First-principles data

formula, symmetry, functional, calculated band gap [eV]
zinc gallium nitride Zn3Ga2N4, P6_3/mmc, DD-RSH-CAM with spin-orbit coupling, 1.24